Crystal; Symmetry; Case; Theory; Remark; Result
tetragonal InGaN2; P-4m2, no. 115; biaxially strained by -1% in the (100) plane; PET-OMat-S (machine-learned potential); -; "ΔE vs. the undeformed cell 2.573 meV atom⁻¹; average in-plane stress (tensile positive) -3.019 GPa"
CaMnCr4Se8; F-43m; -1% uniaxial strain along [111]; PET-OMat-S (machine-learned potential); -; "ΔE vs. the undeformed cell 0.303 meV atom⁻¹; uniaxial stress (+ tensile, − compressive) -0.484 GPa"
tetragonal MoPt4; I4/m, no. 87; under biaxial strain of +1% in the (001) plane, other dimensions fixed; PET-OMat-S (machine-learned potential); -; "ΔE vs. the undeformed cell 5.257 meV atom⁻¹; average in-plane stress (tensile positive) 5.262 GPa"
hcp nickel; -; +3% shear, axes [1-100] and [11-20]; CHGNet 0.3.0 (machine-learned potential); -; "ΔE vs. the undeformed cell 2.316 meV atom⁻¹; tangential stress 2.252 GPa"
3R-MoS2; R3m; +2% uniaxial strain along [1-100], other dimensions held; GFN1-xTB (tight binding); doubtful: it relaxed to a cell whose proportions differ from the given one's by over 8%; "ΔE vs. the undeformed cell 3.195 meV atom⁻¹; uniaxial stress (+ tensile, − compressive) 2.810 GPa"
orthorhombic Ir6Zn3ZrAl2; Immm, no. 71; biaxially strained by +0.75% in the (100) plane; PET-OMat-S (machine-learned potential); -; "ΔE vs. the undeformed cell 1.851 meV atom⁻¹; average in-plane stress (tensile positive) 2.663 GPa"
cubic silver tetracyanoborate; P-43m, no. 215; -3% [001] uniaxial strain, lateral dimensions fixed; DFT-PBEsol; -; "ΔE vs. the undeformed cell 2.446 meV atom⁻¹; uniaxial stress (+ tensile, − compressive) -1.448 GPa"
trigonal KNaCu2Se2; P-3m1, no. 164; biaxially strained by -2% in the (0001) plane; PET-OMAD-S+D3(BJ) (machine-learned potential); -; "ΔE vs. the undeformed cell 9.076 meV atom⁻¹; average in-plane stress (tensile positive) -3.814 GPa"
rhombohedral BeZnSe2; R3m, no. 160; +3% [0001] uniaxial strain, lateral dimensions fixed; MACE-MPA-0 (machine-learned potential); -; "ΔE vs. the undeformed cell 7.332 meV atom⁻¹; uniaxial stress (+ tensile, − compressive) 3.708 GPa"
hexagonal BaCdOPo; P6_3mc, no. 186; biaxially strained by +0.75% in the (10-10) plane; vdW-DF2; -; "ΔE vs. the undeformed cell 0.581 meV atom⁻¹; average in-plane stress (tensile positive) 0.404 GPa"
monoclinic Ba3Sr3As2PBr3; Cm, no. 8; biaxially strained by +2.4% in the (010) plane; SevenNet-0 (machine-learned potential); -; "ΔE vs. the undeformed cell 4.960 meV atom⁻¹; average in-plane stress (tensile positive) 0.807 GPa"
orthorhombic TaNbGe; Fmmm, no. 69; uniaxial strain ∥ [001]: +1%; SevenNet-0 (machine-learned potential); -; "ΔE vs. the undeformed cell 0.484 meV atom⁻¹; uniaxial stress (+ tensile, − compressive) 0.879 GPa"
orthorhombic CsRbTe2; Pmc2_1, no. 26; under biaxial strain of +2% in the (001) plane, other dimensions fixed; PET-OMat-S+D3(BJ) (machine-learned potential); -; "ΔE vs. the undeformed cell 3.253 meV atom⁻¹; average in-plane stress (tensile positive) 0.577 GPa"
monoclinic As2Se3; P21/c; -1% uniaxial strain along [001]; MACE-MPA-0+D3(BJ) (machine-learned potential); doubtful: it relaxed to a cell whose proportions differ from the given one's by over 8%; "ΔE vs. the undeformed cell 0.574 meV atom⁻¹; uniaxial stress (+ tensile, − compressive) -0.641 GPa"
CdB2PbO6; R-3; +2.4% biaxial strain in the (10-10) plane; DFT-PBEsol; -; "ΔE vs. the undeformed cell 7.265 meV atom⁻¹; average in-plane stress (tensile positive) 4.200 GPa"
montroydite (mercuric oxide); -; +1.12% shear, axes [100] and [001]; HSE06+D3; -; "ΔE vs. the undeformed cell 0.045 meV atom⁻¹; tangential stress 0.078 GPa"